Simulation summary

r2SCAN run on ScPtP (space group No. 62) finished: bulk modulus = 154 GPa
r2SCAN run on Ba₆Ru₃O₁₄ (space group No. 143) finished: shear modulus = 17 GPa, Young's modulus = 45 GPa
RPA, on RPBE's structures run on Rh3Te8 (space group R-3), (10-11) surface finished: adsorption energy of OH in the RPA = 0.60 eV, adsorption energy of O in the RPA = 1.80 eV, adsorption energy of O less that of OH in the RPA = 1.20 eV
r2SCAN run on Cu2InAlO4 (space group P2/c) finished: shear modulus = 60 GPa, Young's modulus = 160 GPa
rev-vdW-DF2 run on Ga₂Se₅ (space group No. 12) finished: formation energy = -0.38 eV/atom
r²SCAN+rVV10 run on Cs₂La₃BiTe₄ (space group No. 65) finished: theoretical least direct gap = 1.03 eV
HSE06 run on Ca₂PI (space group No. 166) finished: theoretical band gap = 2.45 eV
r2SCAN run on Sn₃SiO₄(PO₄)₂ (space group No. 1) finished: shear modulus = 44 GPa, Young's modulus = 105 GPa
r²SCAN+rVV10 run on Cs18Br19 (space group P-1) finished: shear modulus = 10 GPa, Young's modulus = 25 GPa
r2SCAN run on TiSi₁₁N₁₆(101̄) slab (space group No. 6) finished: surface energy = 2.37 J/m2
r2SCAN run on Sc₃O₄F (space group No. 9) finished: depth of the self-trapped hole's level = 2.10 eV, hole self-trapping energy = 0.72 eV
r2SCAN run on Pr6Dy9H4O15F11 (space group Amm2) finished: formation energy = -3.53 eV/atom
r2SCAN run on TeSeO4 (space group Ima2) finished: bulk modulus = 35 GPa
HSE06 run on Ba₂SnTe₃ (space group No. 14) finished: theoretical least direct gap = 2.00 eV, theoretical band gap with spin-orbit coupling = 1.90 eV, density = 5.13 g/cm³, energy above competing phases = 34 meV/atom
the study of doping limits (r²SCAN, against HSE06's band edges) run on Pt₂SeS (space group No. 115) finished: n-type doping limit below the conduction-band bottom = -0.26 eV, p-type doping limit above the valence-band top = -0.52 eV
r2SCAN run on Pd4Sn (space group R-3m), (0001) surface finished: work function = 4.76 eV
r2SCAN run on Sn4SbTe2 (space group R-3m), no spin finished: density = 6.01 g/cm³, cohesive energy = 2.98 eV/atom, states at Fermi level = 0.364 per eV per atom
r²SCAN+rVV10 run on CsHfZrTi₄GaSi₉Te₂ (space group No. 47) finished: theoretical band gap = 0.00 eV
r2SCAN run on W₇Si₁₄N₂₈F (space group No. 174) finished: formation energy = -1.11 eV/atom
r2SCAN run on Ca5Mn2N6 (space group Pm), interstitial He finished: binding energy of one added He atom = -0.23 eV, volume that one added He atom takes up = 1.6 Å³, change of the cell's net moment with one He atom added = 0.00 μB
r²SCAN+U run on Fe₂Mo₃O₁₂ (space group No. 230) finished: largest atomic moment = 4.05 μB, magnetisation = 0.00 T, lead of parallel spins over the best other order = -10 meV per magnetic atom; vs expt.: Fe2Mo3O12 (P21/c): ordered moment = 4.34 μB (for Fe, neutron diffraction)
HSE06 run on Al3AsS3 (space group Pmm2) finished: theoretical least direct gap = 2.74 eV
HSE06 run on CsScSe₂ (space group No. 15) finished: net magnetic moment = 0.00 μB/atom
HSE06 run on HfSi2N4 (space group P-3m1) finished: theoretical least direct gap = 2.69 eV, theoretical band gap with spin-orbit coupling = 2.08 eV